DFT results

orthorhombic Ta2Ge in No. 62, (100) facet, 13.6 Å thick film
functional: HSEsol
vacuum work function: 3.59 eV